scission of surface-bound CHCC(C)CC into surface-bound CCCC and CHC on Ru(10-11) by RPBE//rev-vdW-DF2 -> Ea from the adsorbed reactant 1.05 eV
elementary step MoCl* → Mo* + Cl* over the silicon-terminated (10-11) facet of hexagonal MoSi2 by RPBE//rev-vdW-DF2 -> Ea from the adsorbed reactant 1.33 eV
elementary step CH2CNHC* + * → CH2CNC* + H* on Rh(111) by optB88-vdW//rev-vdW-DF2 (remark: the same calculation in rev-vdW-DF2 missed its lab check) -> Ea from the adsorbed reactant 1.33 eV
the reaction Si2H6* → SiH3SiH2* + H* on Mo(110) precovered with 1.7 (CH3)3CN per nm², 1.75 nm² cell by r2SCAN+rVV10//rev-vdW-DF2 (remark: the same calculation in rev-vdW-DF2 missed its lab check on clean surfaces' barriers; an adsorbed state may be short-lived; only a state on top of the layer, and a chemisorbed one may have been missed; it may split as it lands; the saddle is mainly another motion than the bond's breaking) -> Ea from the adsorbed reactant 0.00 eV
scission of surface-bound CCCCC into surface-bound CCC and C2 on Ir(111) by RPBE//rev-vdW-DF2 -> Ea from the adsorbed reactant 1.74 eV
CH3I* -> CH3* + I* on RhSi(011) with the MnP structure, Si-terminated, in the b < a < c setting by r2SCAN+rVV10//rev-vdW-DF2 (remark: the same calculation in rev-vdW-DF2 missed its lab check) -> Ea from the adsorbed reactant 0.56 eV, TS energy vs. gas-phase reactant -0.17 eV
the reaction Al(C2H5)2(CH3)* → Al(C2H5)(CH3)* + C2H5* on Al-terminated Al3Ta(110) by rev-vdW-DF2 (remark: this method missed its lab check) -> Ea from the adsorbed reactant 0.25 eV, TS energy vs. gas-phase reactant -1.10 eV
Br atom transfer from adsorbed SiBr4 to the Si-terminated C54-TiSi2(111) surface, leaving SiBr3* by r2SCAN+rVV10//rev-vdW-DF2 (remark: the same calculation in rev-vdW-DF2 missed its lab check) -> Ea from the adsorbed reactant 0.50 eV, TS energy vs. gas-phase reactant 0.01 eV
the reaction TaF5* → TaF4* + F* on Si-terminated TaSi2(10-12) by rev-vdW-DF2 (remark: this method missed its lab check; the barrier may be too low, as DFT didn't follow the whole path) -> Ea from the adsorbed reactant 0.41 eV, TS energy vs. gas-phase reactant -0.31 eV
surface-mediated loss of the CH3CH(CH3)NCHCHNC(CH3)CH3 ligand, Ni(CH3CH(CH3)NCHCHNC(CH3)CH3)* → Ni* + CH3CH(CH3)NCHCHNC(CH3)CH3*, on Al/Ni-terminated NiAl(110) by rev-vdW-DF2 (remark: this method missed its lab check; an earlier saddle may be higher; the saddle is mainly another motion than the bond's breaking) -> Ea from the adsorbed reactant 0.60 eV
CH2NH* dissociation to CH2N* + H* on the TiN(100) surface exposing both N and Ti by r2SCAN+rVV10//rev-vdW-DF2 (remark: the same calculation in rev-vdW-DF2 missed its lab check) -> Ea from the adsorbed reactant 1.14 eV, TS energy vs. gas-phase reactant 0.00 eV
MoO(NH3)Cl2* dissociation to MoOCl2* + NH3* on β-Mo2N(001) (Mo/N termination) by r2SCAN+rVV10//rev-vdW-DF2 (remark: the same calculation in rev-vdW-DF2 missed its lab check) -> Ea from the adsorbed reactant 0.62 eV